Within SevenNet-l3i5 (machine-learned potential), Sn5C4O [R-3m] is found to have a volume of 14.3 Å³ per atom.

InAl2Sb3 [Imm2] (+0.75% shear strain between [010] and [100]) was studied in MACE-MPA-0 (machine-learned potential), where its energy relative to the unstrained cell equals 0.076 meV/atom and its shear stress equals 0.103 GPa.

Within RPA@r2SCAN, the beryllium silicide Be2Si [Fm-3m] is found to have a formation energy of 0.24 eV per atom.

NbNi2 intermetallic [Fd-3m] ((001) biaxial strain, ε∥ = +1.6%, ε⊥ = 0) was studied in PBEsol, where its density of states within about 0.2 eV of the Fermi level equals 1.718 states/eV per atom, its energy relative to the unstrained cell equals 9.142 meV/atom and its mean in-plane stress, positive in tension equals 7.552 GPa.

the sodium silver aluminum chloride NaAg2AlCl6 [R3] ((10-10) plane strained biaxially by +0.8%) was studied in r2SCAN, where its lattice constant c equals 17.47 Å, its density equals 3.549 g/cm³, its mean distance to the nearest neighbour equals 2.429 Å, its shortest distance from Ag to its first shell of neighbours equals 2.604 Å, its longest distance from Ag to its first shell of neighbours equals 3.025 Å and its strain normal to the (10-10) plane equals -0.797 %.

Within SG4, La2AsBi [P4/mmm] (remark: doubtful: it includes the strain energy of another functional's geometry) is found to have an energy relative to the R-3m order of 57.07 meV/atom.

the cesium copper phosphide CsCu2P [I4_1/amd] (at 1 GPa) was studied in GLLB-SC, where its mean electron effective mass equals 0.51 electron masses.

Within PBEsol, La6Co2Mn intermetallic [P-31m] is found to have a formation energy of 0.11 eV per atom.

Within OFR2, Rb2AgRhCl6 [Fm-3m] is found to have a mean electron effective mass of 0.44 electron masses.

GaBP2 [P-4m2] was studied in MACE-MPA-0 (machine-learned potential), where its bulk modulus equals 96 GPa.

Hf5Bi4 intermetallic [I4/m] ((001) plane strained biaxially by +1.6%) was studied in HSE06, where its computed band gap equals 0.00 eV.

TiCo4Ni intermetallic [F-43m] was studied in revTPSS (remark: doubtful: it includes the strain energy of another functional's geometry), where its formation energy equals -0.09 eV per atom.